| compound | symmetry | system | method | remark | result |
|---|---|---|---|---|---|
| the aqueous cleavage of the Si-O bond of Si(OSiH3)2F-OSiH3 (a cluster model of SiO2) by NH2OH (by its O) | - | 3 further explicit waters, etchant at 1 mol/L, associative path | ωB97M-V/C-PCM//B3LYP-D4 | this method missed its lab check; the change with temperature is unreliable | log10 of the Eyring rate constant per bond (s⁻¹) at 80 °C and 1 M etchant -1.1 |
| excess Rh atom in non-crystalline ZrSiO4 | - | q = +1 e, Fermi level in mid-gap, arithmetic mean over the global-minimum sites of the cells | HSE06 on r²SCAN geometries | not checked against measurements; a learned potential made the glass | solution energy relative to an isolated Rh atom -3.12 eV |
| Rh(acac)3(ads) → Rh(CH3C(O)CHC(CH2)O)(acac)2(ads) + H(ads) on B-precovered Rh(211) (11.2 B/nm²) | - | 1.78 nm² cell, acac: acetylacetonate | optB88-vdW//rev-vdW-DF2 | the same calculation in rev-vdW-DF2 missed its lab check on clean surfaces' barriers; the surface itself rearranges | activation energy (E_a) relative to the adsorbed reactant state 0.83 eV |
| Si(110), with one H on each top Si atom, after adsorbing 9.6 H per nm² | - | 1.25 nm² cell | r²SCAN+rVV10 | a rebuilt layer, which a real surface needn't reach | mean Bader charge before modification of surface Si bonded to 1 H of the added atoms -0.01 e; ⟨q_Bader⟩ after modification, surface Si coordinated by 1 added H 0.67 e |
| In-Zn-O in the amorphous phase (In:Zn at. ratio 1:2) | - | O atom (bonded to 4 Zn at 1.98 to 2.02 Å), quenched structure 5, no defects | HSE06 on r²SCAN geometries | such values missed their lab check; a learned potential made the glass | ¹⁷O QCC (C_Q) -2.57 MHz |
| magnesium and hafnium co-doped zinc blende AlN, 12.5 at.% Mg and 12.5 at.% Hf on the cation sublattice | - | fully relaxed, single Al36Mg6Hf6N48 SQS | DFT (r2SCAN) | not checked against measurements | E − E_wz 38.6 meV per formula unit |
| aqueous cleavage of the Si-B bond of SiH2(OH)-BH3⁻ (a cluster model of boron-doped silicon) by F⁻ with NH4⁺ | - | 3 extra explicit H2O, [preassociated etchant] = 1 M, direct route, no adduct | ωB97M-V/SMD//B3LYP-D4 | this method missed its lab check | reactant complex (RC) electronic energy relative to infinitely separated reactants -40.3 kJ/mol; electronic energy of the first transition state relative to the separated reactants (2 H transfers) 74.6 kJ/mol; electronic energy of the first intermediate relative to the separated reactants (with the bond whole) 3.8 kJ/mol; electronic energy of the second transition state (2 hydrogen transfers) with respect to the isolated reactants 25.7 kJ/mol; electronic energy of the second intermediate relative to the separated reactants (with the bond whole) -8.0 kJ/mol; electronic energy of the third transition state relative to the separated reactants (Si-F forms and Si-B breaks) 5.5 kJ/mol |
| CuAl2(001) surface reaction AlH(CH3)2* → Al(CH3)2* + H* (θ phase, Al-terminated slab, 6.8 at./nm² of preadsorbed I) | - | surface cell area 1.46 nm² | harmonic transition-state theory on rev-vdW-DF2 | this method missed its lab check on clean surfaces' barriers; the surface itself rearranges; the layer rearranges into a higher form than its reference, and a lower one may exist | log10 of the reverse rate constant in s⁻¹ at 300 °C, per site at unit coverages 3.5 |
| shorted metal-ferroelectric-metal structure of Pca2_1 HfO2(001) with Ti-terminated TiN(111) as top and bottom electrodes | - | 8 cation planes thick, rock-salt TiN strained to fit the film, abrupt single-domain model, polarization counted from cubic fluorite, with 1/2 O removed and 1/2 F added for each outermost cation at its top interface, polarized toward the top interface | HSE06 band edges on the r²SCAN+rVV10 line-up | this method missed its lab check | E_C − E_F at the interface that the polarisation points away from 1.52 eV; Φ_n (P pointing toward the interface) 1.39 eV; hole Schottky barrier height with polarization pointing away from the interface 4.61 eV; Schottky barrier for holes Φ_Bp (P toward the contact) 4.74 eV |
| rutile GeO2 | P42/mnm | Ru on Ge's site | DFT (r2SCAN) | this charge state isn't settled | d_NN(Ru–O) at q = +1 1.93 Å; off-center displacement of Ru (charge state +1) 0.00 Å |
| interstitial H in amorphous In-Si oxide (In:Si = 14:1) | - | 152-atom sample no. 2, Fermi level at the conduction band minimum, against ½H2 | DD-PBE0 | a learned potential made the glass; not checked against measurements | formation energy at the most stable site in charge state +1 -1.17 eV; formation energy E_f at the most favorable site for charge -1, with the -1 state restricted to the hydride 0.88 eV |
| gaseous Sc(NH2)(NEtMe)2 | - | name: amidobis(ethylmethylamido)scandium | G0W0@ωB97X-D3(BJ)//ωB97X-D3(BJ) | not checked against measurements | BE of occupied level 1 (levels counted from the highest, degeneracies grouped) 7.8 eV; BE of occupied level 2 (levels counted from the highest, degeneracies grouped) 8.0 eV; BE of occupied level 3 (levels counted from the highest, degeneracies grouped) 8.9 eV; BE of occupied level 4 (levels counted from the highest, degeneracies grouped) 10.4 eV; BE of occupied level 5 (levels counted from the highest, degeneracies grouped) 10.6 eV; BE of occupied level 6 (levels counted from the highest, degeneracies grouped) 11.9 eV |
| Tl-substituted Si3Ge (P-4m2, 4.17% of the Si sublattice, dopant concentration 1.5×10²¹ cm⁻³) | - | ordered alloy, neutral dopants (periodic supercell), site neighbored by 2 Si and 2 Ge, pristine r2SCAN lattice, site symmetry mm2, spin-orbit coupling excluded | HSE06 on r²SCAN geometries | this method missed its lab check; another form is close in energy, and other methods may prefer it | optical effective mass m*_opt (undoped host, rigid bands, same hole concentration) 0.375 m_0; bare plasma energy for the same number of holes in the rigid bands of the undoped host 2.36 eV |
| zincite (zinc oxide) | - | Cu_Zn–Li_i, charge +1, C1 symmetry, local vibrational mode: the highest of 2, mainly a stretch of O-Li | PBEsol at r²SCAN's lattice | its lab check passed, but had no case like this; may lie within the host's longitudinal optical band | harmonic vibrational wavenumber 595 1/cm |
| indium phosphide | F-43m | S_P at the P core of the Lomer edge dislocation, Burgers vector 1/2⟨110⟩, line along ⟨110⟩, glide plane (001), core structure: 5/7 ring, one defect per 16.7 Å of line | HSE06 on r²SCAN geometries | not checked against measurements; the crystal between the cell's cores is strongly sheared | ground-state charge of the core-segregated defect with E_F at the middle of the band gap 1 e; lowest-formation-energy charge state in the bulk crystal, E_F at midgap 1 e |
| clean 4H-SiC (11-20) | - | C atom (in CH3; bonded to 3 H, and to Si of the surface) of reacted SiMe3Cl (split into C2H6ClSi (on C and Si) and CH3 (on Si)), adsorbed at a surface density of 0.93 × 10¹⁴ per cm² | r²SCAN ΔSCF on r²SCAN+rVV10 geometries | not checked against measurements; other products may be lower | C 1s binding energy shift relative to C bonded to 3 H and one Si in gas-phase SiMe3Cl -1.35 eV; initial-state contribution to the C 1s core-level binding-energy shift relative to C bonded to 3 H and Si in gaseous SiMe3Cl 0.44 eV; final-state (screening) part of the C 1s shift relative to C bonded to 3 H and Si in gaseous SiMe3Cl -1.79 eV |
| reaction MoH2Cp2* → MoH2(cyclo[CCHCHCHCH])(Cp)* + H* on Mo/Si-terminated tetragonal MoSi2(110) | - | - | optB88-vdW//rev-vdW-DF2 | the same calculation in rev-vdW-DF2 missed its lab check | activation energy (E_a) relative to the adsorbed reactant state 0.53 eV; transition-state energy relative to the gas-phase reactant -2.30 eV |
| clean InN (10-10) | - | reaction NH3(g) → NH2* + H* (dissociative adsorption; NH2 goes to the In atom and H to the N atom) at two top atoms that face each other across a trough (bare In and bare N), 1.61 nm² surface cell | rev-vdW-DF2//r²SCAN+rVV10 | not checked against measurements | pre-reaction adsorption energy, negative when bound -1.33 eV; energy of reaction, from isolated reactants to product -1.49 eV |
| zirconium diboride | P6/mmm | Ca_Zr defect, Δμ_i ≤ 0 and vacancy E_f ≥ 0 as the only bounds on the rich limits, no limits from other compounds | DFT (r2SCAN) | not checked against measurements; may not be converged with the cell's size | dissolution energy of Ca from bulk Ca (Zr-rich) 2.56 eV; dissolution energy of Ca from bulk Ca (B-rich) -0.64 eV |
| the gas-phase ion-pair formation e⁻ + MnCp(CO)(NCMe) → MnCp(CO)⁻ + MeCN⁺ + e⁻ | - | NCMe: acetonitrile | B2GP-PLYP-D3(BJ)//ωB97X-D3(BJ) | not checked against measurements; a ground state's spin is unsure; spin-contaminated | minimum energy thermochemically required for the reaction at 0 K 12.21 eV |
| hcp Ru (10-12)[1-210] symmetric tilt grain boundary containing Ar | - | area per solute atom of 0.69 nm² | RPBE | only its sign in r2SCAN was checked against measurements | Rice-Wang change in cleavage work per impurity atom (negative when embrittling), impurity at its minimum-energy site on either cleaved surface -7.52 eV |
| In-Zn-O in the amorphous phase (In:Zn at. ratio 1:3) | - | H atom (neighbours Zn at 1.67 Å (which has 3 O), In at 2.02 Å (4 O); nearest O at 2.77 and 2.84 Å) at an O vacancy holding one H (charge +1; as H on metal; the missing O was bonded to 1 In and 3 Zn; nearest metals Zn at 1.8 Å, In at 2.1 Å, Zn at 2.5 Å, Zn at 2.6 Å and Zn at 2.9 Å) | LAK on r²SCAN geometries | such values missed their lab check, which had only other elements; a learned potential made the glass | nuclear quadrupole coupling constant C_Q of ²H 0.057 MHz; η (EFG) 0.25 |
| Al3Ru2 | I4/mmm | solute Hf atoms, Δμ_i ≤ 0 and vacancy E_f ≥ 0 as the only bounds on the rich limits, no limits from other compounds | PBEsol on r²SCAN geometries | the same calculation in r2SCAN missed its lab check; this route is in doubt | Ru-rich equilibrium activation enthalpy of diffusion via V_Ru, with its most stable site as the zero of energy 8.11 eV; equilibrium activation energy Q for diffusion via Al vacancies in the Ru-rich limit, measured from its lowest-energy site 3.38 eV; equilibrium activation energy Q for diffusion via Ru vacancies in the Al-rich limit, measured from its lowest-energy site 3.64 eV; Al-rich equilibrium activation enthalpy of diffusion via V_Al, with its most stable site as the zero of energy 4.50 eV |
| gas-phase proton-transfer reaction Si(OCH3)4 + HCOOH → Si(OCH3)3(OCHO) + CH3OH | - | - | PW6B95-D3(BJ)//ωB97X-D3(BJ) | the same calculation in ωB97M-V missed its lab check on activation energies | ΔH‡(298 K) relative to separated reactants on the singlet surface 30.1 kJ/mol |
| the transition state for diffusion of F into the N-terminated ε-TaN(10-11) surface | - | 1.2 F atoms/nm², between its most stable site up to 2.15 Å deep and that 2.15 to 4.3 Å deep | rev-vdW-DF2 | the saddle leads to a state with a displaced host atom | maximum displacement of the host atoms 1.97 Å; E_strain(host) 3.06 eV |
| gas-phase dissociative ionization e⁻ + TeMe(OSiMe3) → Te(OSiMe3) + CH3⁺ + 2 e⁻ | - | - | B2GP-PLYP-D3(BJ)//ωB97X-D3(BJ) | not checked against measurements | minimum energy thermochemically required for the reaction at 0 K 11.94 eV |
| amorphous In-Ga-Zn-O (In:Ga:Zn = 2:3:1) | - | In atom (with a share of the trapped electrons; neighbours O at 2.15, 2.23, 2.23 and 2.38 Å; nearest metal Ga at 2.70 Å; 1.59 Å from the defect) at an O vacancy with one H 2.5 Å away (charge -1; as H on metal; the missing O was bonded to 2 In, 1 Ga and 1 Zn; the metals nearest to the vacant site are In at 1.6 Å, Ga at 1.7 Å, Zn at 2.3 Å, In at 2.6 Å and In at 3.5 Å) | LAK on r²SCAN geometries | such values missed their lab check, which had only other elements; a learned potential made the glass; metals trap two of the electrons, and in HSE06 such forms are almost never as stable as charge +1 | ¹¹⁵In quadrupole coupling C_Q (eQV_zz/h) -250 MHz; η (EFG) 0.63 |
| a-As2Se3 | - | reaction As-As + HF → As-F + H-As of one molecule with one As-As bond, at one 2.57 Å bond picked for a low product, with the attacked As bonded to 2 Se and 1 As, and the leaving As to 2 Se and 1 As at angles of 97° and 98° to the bond | r²SCAN+rVV10 | this method missed its lab check on reaction energies; a learned potential made the glass | reaction energy ΔE referenced to the isolated molecule and the bare glass, negative if favorable -0.07 eV |
| bare (010) surface of NiSi (space group Pnma, b < a and b < c) | - | surface Ni atom (bonded to 4 Si, and to N of the adsorbate; 0.3 Å above the adsorbate-free surface's top heavy atom) beside reacted Ta(NMe2)5 (split into C8H24N4Ta (on Ni and Si) and C2H6N (on Ni and Si)), adsorbed at a surface density of 0.44 × 10¹⁴ per cm² | r²SCAN ΔSCF on r²SCAN+rVV10 geometries | its lab check passed, but had no case like this; the thin slab distorts; the surface is metastable, as it has a lower form; other products may be lower | Ni 2p3/2 binding energy shift relative to the substrate peak -0.92 eV; initial-state contribution to the Ni 2p3/2 core-level shift relative to the substrate peak -0.97 eV; relaxation contribution to the Ni 2p3/2 chemical shift with respect to the substrate peak 0.05 eV |
| monoclinic zirconia | P21/c | Cu_Zr defect, overall spin moment 0 μB when the defect charge is -1, 1 μB when it is -2 | hybrid DFT (HSE06) | the spin is unsure; the host also self-traps holes; such barriers missed their lab check, and real ones can be far lower | classical thermal barrier for hole capture from the 1D configuration-coordinate model, starting charge state -2 0.03 eV; Marcus hole-capture barrier, q = -2 0.02 eV |
| gaseous Zn2(S2CNEt2)4 in the saturated vapor over solid Zn2(S2CNEt2)4 | - | molecular crystal, space group P21/c, 2 formula units per primitive cell | r²SCAN+rVV10//rev-vdW-DF2 | the same calculation in rev-vdW-DF2 missed its lab check on differences between like compounds; melting and decomposition are ignored | y_i at T_sat(1 Torr) 3e-06 |
| the reaction Al(CH3)2Cl* → Al(CH3)Cl* + CH3* on Al/Ni-terminated NiAl(110) precovered with 22.4 Ni per nm² | - | 0.94 nm² cell | harmonic transition-state theory on r²SCAN+rVV10//rev-vdW-DF2 | the same calculation in rev-vdW-DF2 missed its lab check on clean surfaces' barriers; the surface itself rearranges; may include the slab's own magnetism; may be too fast, as any rise to the separated fragments isn't counted | log10 of the reaction probability per incident gas molecule at 300 °C 0.0 |